First-principles data

K<sub>3</sub>Sr<sub>3</sub>P<sub>2</sub>Sb [P-62m, no. 189] by mBEEF => mean electron effective mass 0.21 m_e
Ta5MoN6 [P-62m] by SCAN => density of states within about 0.4 eV of the Fermi level 0.233 states/eV per atom
TaRhRu2 [I-4m2] by PBEsol => elastic constant C13 232.8 GPa, elastic constant C33 436.8 GPa, elastic constant C44 198.0 GPa, Drude plasma energy (mean over directions) 5.891 eV, Drude plasma energy (in the basal plane) 5.980 eV, Drude plasma energy (along c) 5.707 eV
SrGa<sub>3</sub> [R-3m, no. 166] by PET-OMat-S (machine-learned potential) => volume 24.6 Å³/atom